DFT results

the gas-phase dissociation Ru(iPrCp)2 → Ru(iPrCp) + iPrCp
functional: ωB97M-V//ωB97X-D3(BJ)
remark: not checked against measurements
BDE at 0 K: 5.97 eV

gas-phase dissociation Si(vinyl) → Si + C2H3
functional: CCSD(T)//ωB97X-D3(BJ)
remark: not checked against measurements
BDE at 0 K: 3.41 eV

the gas-phase dissociation TaF5(SMe2) → TaF4(SMe2) + F
functional: B2GP-PLYP-D3(BJ)//ωB97X-D3(BJ)
remark: not checked against measurements
BDE at 0 K: 6.26 eV

the gas-phase dissociation ZnCl(StBu) → ZnCl + StBu
functional: ωB97M-V//ωB97X-D3(BJ)
remark: not checked against measurements
BDE at 0 K: 3.41 eV

reaction PH2F(g) → PHF(g) + H(g)
functional: r²SCAN-D4//ωB97X-D3(BJ)
remark: not checked against measurements
BDE at 0 K: 3.17 eV

gas-phase dissociation GeEt2Cl2 → GeEt2Cl + Cl
functional: r²SCAN-D4//ωB97X-D3(BJ)
remark: not checked against measurements
BDE at 0 K: 4.24 eV

the gas-phase dissociation SiH2(NHtBu)2 → SiH(NHtBu)2 + H
functional: r²SCAN-D4//ωB97X-D3(BJ)
remark: not checked against measurements
BDE at 0 K: 3.75 eV

cleavage of the SO2(OH)–CF3 bond in gas-phase CF3SO3H, parent molecule: trifluoromethanesulfonic acid
functional: PBE0-D3(BJ)//ωB97X-D3(BJ)
remark: not checked against measurements
BDE at 0 K: 2.72 eV

reaction HfFCl(g) → HfF(g) + Cl(g)
functional: CCSD(T)//ωB97X-D3(BJ)
remark: not checked against measurements; spin-contaminated
BDE at 0 K: 4.97 eV

the gas-phase dissociation SO(OH)2 → SO2(OH) + H, parent molecule: sulfurous acid
functional: CCSD(T)//ωB97X-D3(BJ)
remark: not checked against measurements
BDE at 0 K: 3.73 eV

the gas-phase dissociation BHF2 → BHF + F
functional: CCSD(T)//ωB97X-D3(BJ)
remark: not checked against measurements
BDE at 0 K: 7.41 eV

gas-phase dissociation Hf(OMe)4(OH2) → Hf(OMe)4 + H2O
functional: B2GP-PLYP-D3(BJ)//ωB97X-D3(BJ)
remark: not checked against measurements
BDE at 0 K: 0.42 eV